Computed values

| crystal | system | functional | remark | mean energy of the majority-spin Ce f level in the conduction band (above the valence band edge) [eV] | bottom of the majority-spin Ce f level in the conduction band (above the valence band edge) [eV] | top of the majority-spin Ce f level in the conduction band (above the valence band edge) [eV] | filling of the majority-spin Ce f level in the conduction band [%] | share on Ce of the majority-spin Ce f level in the conduction band [%] |
|---|---|---|---|---|---|---|---|---|
| MgZnO₂ (Pmc21) with 6.25% of the Zn sites occupied by Ce (1.3×10²¹ cm⁻³) | periodically doped ordered alloy, neutral impurities, r2SCAN cell parameters from before doping, excluding SOC | HSE06 on r2SCAN geometries | not checked against measurements | 6.31 | 6.06 | 6.46 | 0.0 | 35 |